Calculated properties

compound	symmetry	theory	result
Ta3Mn3C	I41md	r2SCAN	minimum Ta–C interatomic distance 2.17 Å; minimum Mn–Mn interatomic distance 2.40 Å
CsRbCuF6	C2	r2SCAN	minimum Cu–F interatomic distance 1.76 Å; minimum Rb–F interatomic distance 2.70 Å; minimum Cs–F interatomic distance 2.96 Å
Cs2VI5Cl	Cm	r2SCAN+U+rVV10	minimum V–Cl interatomic distance 2.26 Å; minimum V–I interatomic distance 2.72 Å; minimum Cs–Cl interatomic distance 3.78 Å
Ru2Ir	Cm	r2SCAN	minimum Ru–Ir interatomic distance 2.65 Å; minimum Ru–Ru interatomic distance 2.65 Å
Sr2Pd3AgGe4	P-4m2	r2SCAN	minimum Pd–Ge interatomic distance 2.53 Å; minimum Ag–Ge interatomic distance 2.60 Å; minimum Sr–Ge interatomic distance 3.36 Å
Mn2Pd9Ga	P4/mmm	r2SCAN	minimum Pd–Ga interatomic distance 2.73 Å; minimum Pd–Pd interatomic distance 2.73 Å; minimum Mn–Pd interatomic distance 2.75 Å
Mn2Co2Al7	C2/m	r2SCAN	minimum Mn–Al interatomic distance 2.43 Å; minimum Co–Al interatomic distance 2.46 Å
Zn2MnTaO6	P1	r2SCAN+U	minimum Mn–O interatomic distance 1.90 Å; minimum Ta–O interatomic distance 1.92 Å; minimum Zn–O interatomic distance 1.94 Å
TlHgMnCl5	C2/c	r2SCAN+U+rVV10	minimum Mn–Cl interatomic distance 2.36 Å; minimum Hg–Cl interatomic distance 2.50 Å; minimum Tl–Cl interatomic distance 3.14 Å
LiYAuAl	F-43m	r2SCAN	minimum Li–Al interatomic distance 2.89 Å; minimum Li–Y interatomic distance 2.89 Å; minimum Y–Au interatomic distance 2.89 Å
Zr3Co2Cu3	P-62m	r2SCAN	minimum Zr–Co interatomic distance 2.59 Å; minimum Cu–Cu interatomic distance 2.61 Å
La6RuPdPt2	R3	r2SCAN	minimum La–Ru interatomic distance 2.87 Å; minimum La–Pt interatomic distance 2.95 Å; minimum La–Pd interatomic distance 3.00 Å
LiCeSn2Br8	P2/m	r2SCAN+U	minimum Li–Br interatomic distance 2.74 Å; minimum Sn–Br interatomic distance 2.84 Å; minimum Ce–Br interatomic distance 2.91 Å
La4Sb2PS	P2/m	r2SCAN+rVV10	minimum La–P interatomic distance 3.03 Å; minimum La–S interatomic distance 3.06 Å; minimum La–Sb interatomic distance 3.19 Å
Ag8MnSe6	Pmn21	r2SCAN	minimum Mn–Se interatomic distance 2.38 Å; minimum Ag–Se interatomic distance 2.53 Å
SrCuGaGe2	I-4m2	r2SCAN	minimum Ge–Ge interatomic distance 2.52 Å; minimum Cu–Ge interatomic distance 2.56 Å; minimum Ga–Ge interatomic distance 2.56 Å; minimum Sr–Ge interatomic distance 3.34 Å
Co3OF5	Amm2	r2SCAN+U	minimum Co–O interatomic distance 1.74 Å; minimum Co–F interatomic distance 1.97 Å
AuGaSn	F-43m	r2SCAN	minimum Au–Ga interatomic distance 2.78 Å; minimum Au–Sn interatomic distance 2.78 Å
RbTbO2	R-3m	r2SCAN	minimum Tb–O interatomic distance 2.33 Å; minimum Rb–O interatomic distance 2.92 Å
C20H16N2O8	P-1	r2SCAN+rVV10	minimum H–O interatomic distance 1.01 Å; minimum C–H interatomic distance 1.08 Å; minimum C–O interatomic distance 1.22 Å; minimum C–N interatomic distance 1.34 Å
HfIrCu4	F-43m	r2SCAN	minimum Cu–Cu interatomic distance 2.39 Å; minimum Hf–Cu interatomic distance 2.82 Å; minimum Ir–Cu interatomic distance 2.82 Å
C6H15NO4	P-3	r2SCAN+rVV10	minimum H–O interatomic distance 0.99 Å; minimum C–H interatomic distance 1.09 Å; minimum O–N interatomic distance 1.39 Å
IrSBr	Pmmn	r2SCAN+rVV10	minimum Ir–S interatomic distance 2.34 Å; minimum Ir–Br interatomic distance 2.54 Å
Y4ZnInAl2	R-3m	r2SCAN	minimum Y–Zn interatomic distance 3.05 Å; minimum Y–Al interatomic distance 3.07 Å; minimum Y–In interatomic distance 3.18 Å